Simulation summary

| Compound | System | Functional | Remark | Result |
|---|---|---|---|---|
| otherwise bare Ge(001)-2×1 with a single-atomic-layer Si termination | reaction H* + H* → H2(g) (recombinative desorption) at the two atoms of one dimer (Si-H and Si-H), cell cross-section 2.56 nm² parallel to the surface | transition-state theory on HSE06-D3(BJ)//r2SCAN+rVV10 | r2SCAN+rVV10 missed its lab check on barriers | decadic logarithm of the kinetic constant for passing over the barrier, k in s⁻¹, at 300 °C -7.3; decadic logarithm of the kinetic constant for passing over the barrier, k in s⁻¹, at 400 °C -4.2; decadic logarithm of the kinetic constant for passing over the barrier, k in s⁻¹, at 500 °C -1.9 |
| SiO₂(101) surface (α-cristobalite) bearing 4.9 OH/nm² as single silanols | reaction O-Ru(C5H5)* + H2O → O-Ru(OH)* + CpH (co-reactant's ligand exchange; following O-H* + RuCp2 → O-Ru(C5H5)* + CpH; the grafted Ru is bonded to one O and one OH of the surface), cell cross-section 1.63 nm² parallel to the surface | transition-state theory on r2SCAN+rVV10 | this method missed its lab check on barriers; a lower path may exist; a spin crossing wasn't calculated; the products lie above the transition state | base-10 logarithm of the rate constant (s⁻¹) at 400 °C, with the adsorbed state as the initial state 3.3 |
| Si(100)-(2×1) surface with every surface dimer terminated by one Cl per atom | etch step (*Ge)2(*GeCl)SiCl → the surface without it + SiCl2(g) (SiCl2 leaving, with its neighbour's Cl; Ge in place of three of the site's Si neighbours), simulation cell with a 1.18 nm² cross-section parallel to the surface | transition-state theory on r2SCAN+rVV10 | this method missed its lab check on barriers; for the first to leave a perfect terrace; the products lie above the transition state | decimal logarithm of the rate constant for surmounting the barrier (s⁻¹) at T = 25 °C -49.9; decimal logarithm of the rate constant for surmounting the barrier (s⁻¹) at T = 250 °C -22.2; decimal logarithm of the rate constant for surmounting the barrier (s⁻¹) at T = 600 °C -7.4 |
| H-covered Si(001)-(2×1) whose reaction site has one Ga atom directly underneath | reaction H* + H* → H2(g) (recombinative desorption) at neighbouring atoms of two dimers in one row (Si-H and Si-H), cell cross-section 2.36 nm² parallel to the surface | transition-state theory on r2SCAN+rVV10 | this method missed its lab check on barriers | decadic logarithm of the kinetic constant for passing over the barrier, k in s⁻¹, at 400 °C -1.2; decadic logarithm of the kinetic constant for passing over the barrier, k in s⁻¹, at 600 °C 2.1; decadic logarithm of the kinetic constant for passing over the barrier, k in s⁻¹, at 800 °C 4.2; decadic logarithm of the kinetic constant for passing over the barrier, k in s⁻¹, at 1000 °C 5.7 |
| otherwise adsorbate-free Si(001) 2×1 surface with one C atom in the subsurface directly under the adsorption site | reaction H* + H* → H2(g) (recombinative desorption) at neighbouring atoms of two dimers in one row (Si-H and Si-H), cell cross-section 2.36 nm² parallel to the surface | transition-state theory on r2SCAN+rVV10 | this method missed its lab check on barriers; a bare dimer is flat rather than buckled in some state; a state with two lone dangling bonds may have a lower, spin-polarized form | decadic logarithm of the kinetic constant for passing over the barrier, k in s⁻¹, at 400 °C -5.8; decadic logarithm of the kinetic constant for passing over the barrier, k in s⁻¹, at 600 °C -1.4; decadic logarithm of the kinetic constant for passing over the barrier, k in s⁻¹, at 800 °C 1.5; decadic logarithm of the kinetic constant for passing over the barrier, k in s⁻¹, at 1000 °C 3.4 |
| beta-Si₃N₄ (0001) surface, 6.0 NH₂/nm² + 6.0 NH/nm² | reaction N-H* + ZnEt2 → N-ZnEt* + C2H6 (first ligand exchange), cell cross-section 1.50 nm² parallel to the surface | transition-state theory on ωB97M-V//r2SCAN+rVV10 | r2SCAN+rVV10 missed its lab check on barriers | base-10 logarithm of the rate constant (s⁻¹) at 300 °C, with the adsorbed state as the initial state 0.8; base-10 logarithm of the rate constant (s⁻¹) at 400 °C, with the adsorbed state as the initial state 2.5 |